We ran DFT-HSE06 on Ga8Ti7WO28 [P1] and found that its ΔE_f is -2.44 eV/atom.
We ran r²SCAN+rVV10 on cubic Cd32 F1 O31 [Pm-3m, #221] (NSP calculation) and found that its ΔE_f is -1.33 eV/atom.
When Ru8GeSi7 [Pm-3m] is calculated with DFT-PBEsol, the ΔE_f is -0.66 eV/atom.
We ran DFT-r2SCAN on orthorhombic Ca3 S4 Y1 [Pmmm, #47] and found that its ΔE_f is -2.40 eV/atom.
When tetragonal Cr4 Ge1 S8 [I-4m2, #119] is calculated with DFT-r2SCAN, the ΔE_f is -0.88 eV/atom.
When Ni43Au14Al2 [P-3] is calculated with DFT-r2SCAN, the ΔE_f is -0.01 eV/atom.
When trigonal Al12 Pd7 [P3m1, #156] is calculated with DFT-r2SCAN, the ΔE_f is -0.70 eV/atom.
We ran DFT-r2SCAN on tetragonal Hf1 Hg4 Mn1 [P4/nmm, #129] and found that its ΔE_f is 0.01 eV/atom.